| Compound | Symmetry | Case | Functional | Average nearest-neighbour interatomic distance [angstrom] | Minimum distance from B to its nearest neighbors [angstrom] | Longest B bond length in the first coordination shell [angstrom] |
|---|---|---|---|---|---|---|
| YNi4B | P6/mmm | (10-10)-plane biaxial strain: +3.6%, cell clamped out of plane | r2SCAN | 2.271 | 2.045 | 2.069 |